Calculated properties

At the LDA+U level, Li4Ni3Sn3Sb2O16 in Cm shows a GBT spin-spiral twist rate of 434 ° per nm.